formula  symmetry  functional  volume per atom [Å^3/atom]
CsPdAu3C6N6  #149  DFT-PBEsol  21